DFT results

Task: estimate the BLYP result for the (110) surface plane of orthorhombic Ti3MoSi4 (titanium molybdenum silicide) (space group Cmc2_1, #36) (slab thickness = 11.7 Å).
Answer: workfunction 4.2 eV